{"formula": "Si(111), with one H on each top Si atom", "case": "etch step (*Si)3SiBr + HF(g) → (*Si)2SiBrF + *SiH (HF breaking the Si-Si back bond), 1.15 nm² cell", "xc": "HSE06-D3(BJ)//r²SCAN+rVV10", "remark": "its k-points omit Γ, so the gap may be too wide", "computed gap of the thin slab with its surface states (before the step) [eV]": 1.85, "highest occupied level of the slab (before the step, relative to vacuum) [eV]": -5.50, "lowest unoccupied level of the slab (before the step, relative to vacuum) [eV]": -3.65}
{"formula": "amorphous SiO2 with a free OH density of 1.4 nm⁻²", "case": "etch step (*O)3Si(OH) + HF(g) → (*O)3SiF + H2O(g) (HF replacing OH), at the Si that starts bonded to O at 1.62, O at 1.63, O at 1.65 and O at 1.66 Å, whose 1.62 Å bond breaks, 1.45 nm² cell", "xc": "HSE06-D3(BJ)//r²SCAN+rVV10", "remark": "one patch of a glass that a learned potential made; one site of one small amorphous model; the surface is metastable, as it has a lower form", "computed gap of the thin slab with its surface states (before the step) [eV]": 6.90, "highest occupied level of the slab (before the step, relative to vacuum) [eV]": -8.95, "lowest unoccupied level of the slab (before the step, relative to vacuum) [eV]": -2.05, "computed gap of the thin slab with its surface states (at the transition state) [eV]": 6.92, "computed gap of the thin slab with its surface states (after the step, with any gaseous product gone) [eV]": 6.89, "highest occupied level of the slab (after the step, with any gaseous product gone, relative to vacuum) [eV]": -8.98}
{"formula": "(0001)-oriented β-Si3N4 capped with F and NH at respective areal densities of 6.0 and 6.0 per nm²", "case": "etch step (*N)2(*NH)SiF + HF(g) → (*N)2SiF2···*NH2 (HF adding across the Si-N back bond (to *NH)), 1.50 nm² cell", "xc": "r²SCAN+rVV10", "remark": "one edge is a state of the slab's back", "computed gap of the thin slab with its surface states (before the step) [eV]": 4.59, "computed gap of the thin slab with its surface states (at the transition state) [eV]": 4.60, "computed gap of the thin slab with its surface states (with the products adsorbed) [eV]": 4.61}
{"formula": "Ge(100)-(2×1), with one Cl on each dimer atom", "case": "etch step (*Ge)2(*GeCl)GeCl + NH3(g) → (*Ge)2(*GeCl)Ge(NH2) + HCl(g) (NH3 replacing Cl), 1.28 nm² cell", "xc": "HSE06-D3(BJ)//r²SCAN+rVV10", "remark": "its k-points omit Γ, so the gap may be too wide", "computed gap of the thin slab with its surface states (before the step) [eV]": 1.69, "highest occupied level of the slab (before the step, relative to vacuum) [eV]": -6.68, "lowest unoccupied level of the slab (before the step, relative to vacuum) [eV]": -5.00, "computed gap of the thin slab with its surface states (after the step, with any gaseous product gone) [eV]": 1.71, "highest occupied level of the slab (after the step, with any gaseous product gone, relative to vacuum) [eV]": -6.41, "lowest unoccupied level of the slab (after the step, with any gaseous product gone, relative to vacuum) [eV]": -4.70}